First-principles data

Within RPBE on rescaled r2SCAN geometries, the interstitial-substitutional C-F pair, with F replacing Mo and displaced from the ideal lattice site, in Mo (Im-3m, no. 229) (periodic simulation cell of 108 sites) (remark: not checked against measurements; may include binding to the vacancy beside F; the interaction reaches far, so further shells and periodic images may matter) is found to have a binding energy of the lowest-energy configuration found (positive = attractive) of 1.336 eV. The substitutional Ni-Cl pair (both on Cu sites) in Cu (Fm-3m, no. 225) (108-site supercell, pair separation 4.41 Å, lattice-site separation 4.37 Å, 2 common host neighbors) was studied in r²SCAN (remark: this method missed its lab check on indium's pairs in Cu and Ag), where its binding energy of the complex (positive if association is favoured) equals 0.014 eV. The substitutional Ti-P pair (both on Ru sites) in Ru (P63/mmc, no. 194) (96-site supercell, pair separation 3.75 Å, lattice-site separation 3.79 Å, 4 common host neighbors) was studied in RPBE on rescaled r2SCAN geometries (remark: the same calculation in r2SCAN missed its lab check on indium's pairs in Cu and Ag; the interaction reaches far, so further shells and periodic images may matter), where its binding energy of the complex (positive if association is favoured) equals -0.032 eV. Within RPBE on rescaled r2SCAN geometries, the As–N complex, with As substituting for Si and N sitting off-center in the Ni vacancy, in NiSi (nickel silicide) (Pnma, no. 62) (MnP-type structure, 96-site supercell, pair separation 4.15 Å, lattice-site separation 3.48 Å, no shared host neighbors, N coordinated by 3 Si and 1 Ni) (remark: not checked against measurements; may include binding to the vacancy beside N; the interaction reaches far, so further shells and periodic images may matter) is found to have a binding energy of the complex (positive if association is favoured) of -0.069 eV. The interstitial-interstitial H–N complex in Rh (Fm-3m, no. 225) (periodic simulation cell of 108 sites) was studied in r²SCAN (remark: not checked against measurements), where its binding energy of the lowest-energy configuration found (positive = attractive) equals -0.016 eV. The Mn-O pair (Mn on Al's site and interstitial O) in RuAl (Pm-3m) (CsCl type structure, 108-site supercell, 4.50 Å apart, sharing no host neighbours, O beside 2 Al and 3 Ru) was studied in RPBE on rescaled r2SCAN geometries (remark: not checked against measurements; the lone Mn would take another site where the host is poor in Ru), where its binding energy of the complex (positive if association is favoured) equals 0.026 eV.